Simulation summary

Calculations on Ca incorporated on the Ga sublattice next to N incorporated on the O sublattice in β-gallia (charge +3, spin 1/2, on the O site with 3 Ga at a mean 1.91 Å and the Ga site with 6 O at a mean 2.00 Å, about C1 symmetry, nucleus: Ga with 5 O at 1.84 to 2.15 Å, 2.72 Å from the atom with the most spin) with HSE06 hybrid DFT (remark: the isotropic part lacks core polarization) yield a ⁶⁹Ga A-tensor eigenvalue of least magnitude of 12.6 MHz, a gallium-69 hyperfine parameter along the principal axis of second-strongest coupling of 14.3 MHz and a gallium-69 hyperfine parameter along the principal axis of strongest coupling of 19.2 MHz.